DFT results

Crystal, System, Method, Remark, Result
"I on PtSi(011) (b < a < c), Si-terminated and precovered with 5.1 F adatoms/nm²", 1.58 nm² cell, optB88-vdW//rev-vdW-DF2, the same calculation in rev-vdW-DF2 missed its lab check on clean surfaces, Ead (negative = bound) -1.77 eV; change in E_ads with respect to the pristine surface (positive = less strongly bound) 0.95 eV
Si₂H₆ on chlorinated m-HfO₂(1̄11) with 2.3 on-top and 6.9 bridge-bonded Cl per nm², "coverage 0.76 per nm², intact", RPBE-D3//r2SCAN+rVV10, not checked against measurements, "energy of adsorption, negative when adsorption is favorable -0.31 eV"
Rh(EtCp)(cod) adsorbed on Rh(211) precovered with 7.9 NH per nm², "1.78 nm² cell, cod: 1,5-cyclooctadiene", RPBE//rev-vdW-DF2, the same calculation in rev-vdW-DF2 missed its lab check on clean surfaces, Ead (negative = bound) 0.60 eV
HCHO(ads) on Ir(111) at a preadsorbed hfac coverage of 1.9 nm⁻², "1.61 nm² cell, hfac: hexafluoroacetylacetonate", rev-vdW-DF2, this method missed its lab check on clean surfaces, Ead (negative = bound) -1.05 eV
"GaMe3 adsorbed on Pt(111), with a quarter layer of O in fcc hollows (2×2)", "coverage 0.94 per nm², intact", r2SCAN+rVV10, "not checked against measurements; at best metastable, as a reacted form is lower in r2SCAN+rVV10", "energy of adsorption, negative when adsorption is favorable -1.05 eV"
SiMe3Cl adsorbed on β-Si3N4(0001) with 6.0 Cl and 6.0 NH per nm², "coverage 0.67 per nm², intact", r2SCAN+rVV10, not checked against measurements, "energy of adsorption, negative when adsorption is favorable -0.32 eV"
H₂_ad on the Al₃Sc(111) facet terminated by both Al and Sc in the presence of 16.4 preadsorbed aluminum atoms per nm², 1.16 nm² cell, optB88-vdW//rev-vdW-DF2, the same calculation in rev-vdW-DF2 missed its lab check on clean surfaces, Ead (negative = bound) -0.07 eV
Cu(iPr-amd) adsorbed on Al-terminated θ-CuAl2(001) precovered with 5.5 C2H5 per nm², "1.83 nm² cell, iPr-amd: N,N'-diisopropylacetamidinate", RPBE//rev-vdW-DF2, "the same calculation in rev-vdW-DF2 missed its lab check on clean surfaces; the surface itself rearranges; the layer rearranges into a higher form than its reference, and a lower one may exist; an adsorbed state may be short-lived", Ead (negative = bound) 0.93 eV; change in E_ads with respect to the pristine surface (positive = less strongly bound) 3.80 eV
I adsorbed as a single atom on NiSi(111) with Ni/Si termination and 1.7 CH₂CHCH₂ units per nm² preadsorbed, 1.16 nm² cell, rev-vdW-DF2, this method missed its lab check on clean surfaces, Ead (negative = bound) -2.89 eV; change in E_ads with respect to the pristine surface (positive = less strongly bound) -0.09 eV
H2O adsorbed on Al/Rh-terminated RhAl(110) precovered with 8.9 O per nm², 1.01 nm² cell, r2SCAN+rVV10//rev-vdW-DF2, the same calculation in rev-vdW-DF2 missed its lab check on clean surfaces; the surface itself rearranges; may include a further rebuilding of the surface, Ead (negative = bound) -1.42 eV; change in E_ads with respect to the pristine surface (positive = less strongly bound) -0.83 eV
H2O2 adsorbed on bare GaN(10-10), "coverage 1.01 per nm², intact", r2SCAN+rVV10, "not checked against measurements; at best metastable, as a reacted form is lower in r2SCAN+rVV10", "energy of adsorption, negative when adsorption is favorable -1.44 eV"
"MoOCl₄ on an unpassivated Ge(100) wafer surface, p(2×2) with buckled dimers", "coverage 0.78 per nm², intact", RPA+rSE@PBEsol//r2SCAN+rVV10, "not checked against measurements; at best metastable, as a reacted form is lower in r2SCAN+rVV10", "energy of adsorption, negative when adsorption is favorable -2.64 eV"
BCl₃ on the clean diamond(100)-(2×1) surface with symmetric dimers, "coverage 0.99 per nm², intact", RPBE-D3//r2SCAN+rVV10, "the same calculation in r2SCAN+rVV10 missed its lab check; at best metastable, as a reacted form is lower in r2SCAN+rVV10", "energy of adsorption, negative when adsorption is favorable -0.26 eV"
AlH2(MeCp) adsorbed on Al-terminated D023-ZrAl3(110), -, optB88-vdW//rev-vdW-DF2, the same calculation in rev-vdW-DF2 missed its lab check, Ead (negative = bound) -2.56 eV; formation energy w.r.t. Al(s) + CH₄(g) + H₂(g) 4.37 eV
"CH4 adsorbed on fluorinated hexagonal La2O3(0001), with 15.0 F per nm²", "coverage 0.83 per nm², intact", r2SCAN+rVV10, "not checked against measurements; one of several forms of this termination; the surface is metastable, as it has a lower form", "energy of adsorption, negative when adsorption is favorable -0.23 eV"
DEZ/GaP(110) (clean surface), "coverage 0.80 per nm², intact", ωB97M-V//r2SCAN+rVV10, "the same calculation in r2SCAN+rVV10 missed its lab check; at best metastable, as a reacted form is lower in r2SCAN+rVV10", "energy of adsorption, negative when adsorption is favorable -1.12 eV"